DFT results

IrLiIn2 in Fm-3m, #225 was studied in TPSS, where its mean density of states in a window of roughly ±0.2 eV centred on EF equals 0.366 states/eV per atom and its Fermi velocity averaged over the Fermi surface equals 8.979 10⁵ m/s.

CrFe2ZnN in P4/mmm, #123 was studied in optB88-vdW, where its magnetic moment equals 0.93 μB per atom.